Computed values

formula & symmetry & method & remark & energy of mixing from Ba2AgB2S6 and Sr2AgB2S6 in the C2/m structure [meV/atom] \\
\hline
BaSrAgB$_{2}$S$_{6}$ & Cm, no. 8 & DFT (LDA) & doubtful: it includes the strain energy of another functional's geometry & 2.108 \\